DFT results

## rhombohedral lanthanum aluminum gallium oxide LaAlGa2O6 [No. 148]
SevenNet-0 (machine-learned potential) results
mean atomic volume: 12.7 Å³/atom

## tetragonal Ti3MoC2N2 [No. 99]
PET-OMAD-S (machine-learned potential) results
ΔEf: -1.21 eV per atom

## rhombohedral lanthanum scandium indium oxide LaScIn2O6 [No. 148], +1.6% uniaxial strain parallel to [11-20]
GGA-PBEsol results
mean atomic volume: 15.0 Å³/atom

## monoclinic Sr4Au2AsP [No. 10]
HSE results
average distance from the Sr site to its 6 nearest neighbors: 3.209 angstrom